Calculated properties

Ti3Au (P4/mmm, no. 123), (001) in-plane biaxial strain of +1% by HSE12s (remark: without LO-TO splitting) → highest zone-center phonon 267 cm⁻¹
SrGeV2O8 (P-3, no. 147) by PET-OMat-S (machine-learned potential) (remark: without LO-TO splitting) → highest zone-center phonon 952 cm⁻¹
Hf4W (I4/m) by DFT-PBEsol (remark: without LO-TO splitting) → highest zone-center phonon 157 cm⁻¹
Ir2CoNi (C2/m), -0.75% uniaxial strain along [100] by MACE-MPA-0 (machine-learned potential) (remark: without LO-TO splitting) → highest zone-center phonon 236 cm⁻¹
SrCaAl (P4/nmm, no. 129), keeping the SrCaZn lattice by hybrid DFT (HSE06) (remark: without LO-TO splitting) → highest zone-center phonon 208 cm⁻¹
MgCrCl6 (R-3, no. 148) by DFT (r2SCAN) (remark: without LO-TO splitting) → highest zone-center phonon 306 cm⁻¹
Ti6Mn3TlIn2 (Cmmm, no. 65) by DFT (r2SCAN) (remark: without LO-TO splitting) → highest zone-center phonon 304 cm⁻¹
W2IrNi (Pmm2, no. 25) by SOGGA11 (remark: doubtful: differences from other cells or methods may come from unequal k-meshes, smearings or other settings; without LO-TO splitting) → highest zone-center phonon 219 cm⁻¹
TiRuNiAl (F-43m) by HISS (remark: without LO-TO splitting) → highest zone-center phonon 335 cm⁻¹
cubic SiB6 by hybrid DFT (HSE06) (remark: without LO-TO splitting) → highest zone-center phonon 1344 cm⁻¹
Ba3V2O8 (R-3m, no. 166), (0001) in-plane biaxial strain of -0.5% by DFT (r2SCAN) (remark: without LO-TO splitting) → highest zone-center phonon 872 cm⁻¹
Co4Pt5 (I4/mmm, no. 139) by DFT-PBEsol (remark: without LO-TO splitting) → highest zone-center phonon 226 cm⁻¹